At the DFT-r2SCAN level, YPd6As4 (P-6m2) shows a mean Bader basin volume (Y) of 15.5 Å³, a mean Bader basin volume (Pd) of 16.9 Å³ and a mean Bader basin volume (As) of 17.3 Å³. At the DFT-r2SCAN level, orthorhombic LaLiGeO$_4$ (No. 60) shows a mean Bader basin volume (Li) of 3.1 Å³, a mean Bader basin volume (La) of 17.9 Å³, a mean Bader basin volume (Ge) of 7.5 Å³ and a mean Bader basin volume (O) of 14.4 Å³. According to DFT-r2SCAN, orthorhombic Cu$_5$PS$_4$Cl$_2$ (No. 38) has a mean Bader basin volume (Cu) of 13.1 Å³, a mean Bader basin volume (P) of 11.3 Å³, a mean Bader basin volume (S) of 20.3 Å³ and a mean Bader basin volume (Cl) of 23.3 Å³. According to r2SCAN+rVV10, monoclinic KC$_6$OF$_5$·2H$_2$O (No. 15) has a mean Bader basin volume (K) of 19.7 Å³, a mean Bader basin volume (H) of 1.8 Å³, a mean Bader basin volume (C) of 7.7 Å³, a mean Bader basin volume (O) of 18.0 Å³ and a mean Bader basin volume (F) of 15.7 Å³. According to DFT-r2SCAN, tetragonal IrNiYSi$_2$ (No. 119) has a mean Bader basin volume (Y) of 14.3 Å³, a mean Bader basin volume (Ni) of 13.2 Å³, a mean Bader basin volume (Ir) of 23.2 Å³ and a mean Bader basin volume (Si) of 13.8 Å³. At the DFT-r2SCAN level, CaMg14Si (Amm2) shows a mean Bader basin volume (Ca) of 15.3 Å³, a mean Bader basin volume (Mg) of 20.5 Å³ and a mean Bader basin volume (Si) of 45.4 Å³. According to DFT-r2SCAN, LaY3Mg (C2/m) has a mean Bader basin volume (La) of 35.2 Å³, a mean Bader basin volume (Y) of 31.8 Å³ and a mean Bader basin volume (Mg) of 31.6 Å³. At the DFT-r2SCAN level, orthorhombic SnSr (No. 63) shows a mean Bader basin volume (Sr) of 22.7 Å³ and a mean Bader basin volume (Sn) of 47.1 Å³. According to DFT-r2SCAN, tetragonal Pt$_3$IrY$_2$Si$_4$ (No. 115) has a mean Bader basin volume (Y) of 14.6 Å³, a mean Bader basin volume (Ir) of 21.8 Å³, a mean Bader basin volume (Pt) of 24.2 Å³ and a mean Bader basin volume (Si) of 11.3 Å³. According to DFT-r2SCAN, monoclinic FeNb$_2$P (No. 11) has a mean Bader basin volume (Nb) of 14.2 Å³, a mean Bader basin volume (Fe) of 13.7 Å³ and a mean Bader basin volume (P) of 16.9 Å³. At the r2SCAN+rVV10 level, orthorhombic AmKBr$_3$ (No. 63) shows a mean Bader basin volume (K) of 21.7 Å³, a mean Bader basin volume (Am) of 24.2 Å³ and a mean Bader basin volume (Br) of 40.8 Å³. At the DFT-r2SCAN level, hexagonal Zn$_{15}$Mn (No. 187) shows a mean Bader basin volume (Mn) of 13.0 Å³ and a mean Bader basin volume (Zn) of 14.1 Å³. According to DFT-r2SCAN, Dy2NiSn6 (Cmmm) has a mean Bader basin volume (Dy) of 18.4 Å³, a mean Bader basin volume (Ni) of 15.0 Å³ and a mean Bader basin volume (Sn) of 27.4 Å³. At the r2SCAN+rVV10 level, trigonal Sn$_4$BiTe$_7$ (No. 164) shows a mean Bader basin volume (Bi) of 26.8 Å³, a mean Bader basin volume (Sn) of 24.3 Å³ and a mean Bader basin volume (Te) of 37.9 Å³. According to r2SCAN+U, Fe2Te4O11 (P21/c) has a mean Bader basin volume (Fe) of 8.2 Å³, a mean Bader basin volume (Te) of 18.2 Å³ and a mean Bader basin volume (O) of 14.3 Å³. At the r2SCAN+rVV10 level, cubic Cd$_3$MgTe$_4$ (No. 215) shows a mean Bader basin volume (Mg) of 7.6 Å³, a mean Bader basin volume (Cd) of 24.5 Å³ and a mean Bader basin volume (Te) of 48.2 Å³. According to DFT-r2SCAN, tetragonal CuPt$_3$Y$_2$Si$_4$ (No. 115) has a mean Bader basin volume (Y) of 14.8 Å³, a mean Bader basin volume (Pt) of 25.0 Å³, a mean Bader basin volume (Cu) of 13.9 Å³ and a mean Bader basin volume (Si) of 12.5 Å³. At the DFT-r2SCAN level, Sr2Pt4Zn3In (P-4m2) shows a mean Bader basin volume (Sr) of 18.1 Å³, a mean Bader basin volume (Pt) of 26.0 Å³, a mean Bader basin volume (Zn) of 14.3 Å³ and a mean Bader basin volume (In) of 19.1 Å³. At the DFT-r2SCAN level, cubic ZnFe$_4$Sc (No. 216) shows a mean Bader basin volume (Sc) of 10.6 Å³, a mean Bader basin volume (Fe) of 14.3 Å³ and a mean Bader basin volume (Zn) of 15.4 Å³. According to DFT-r2SCAN, orthorhombic Zr$_2$Hf (No. 62) has a mean Bader basin volume (Hf) of 26.3 Å³ and a mean Bader basin volume (Zr) of 21.5 Å³. At the DFT-r2SCAN level, cubic Ga$_3$FeBa (No. 221) shows a mean Bader basin volume (Ba) of 26.0 Å³, a mean Bader basin volume (Fe) of 14.9 Å³ and a mean Bader basin volume (Ga) of 21.8 Å³. According to r2SCAN+U, Ti8O15 (P1) has a mean Bader basin volume (Ti) of 7.2 Å³ and a mean Bader basin volume (O) of 12.5 Å³. At the r2SCAN+U level, monoclinic CeBaI$_2$Br$_2$ (No. 15) shows a mean Bader basin volume (Ba) of 28.1 Å³, a mean Bader basin volume (Ce) of 23.7 Å³, a mean Bader basin volume (I) of 49.2 Å³ and a mean Bader basin volume (Br) of 37.8 Å³. At the DFT-r2SCAN level, orthorhombic Ga$_4$CuPtSc$_2$ (No. 38) shows a mean Bader basin volume (Sc) of 11.5 Å³, a mean Bader basin volume (Pt) of 23.9 Å³, a mean Bader basin volume (Cu) of 16.3 Å³ and a mean Bader basin volume (Ga) of 16.9 Å³.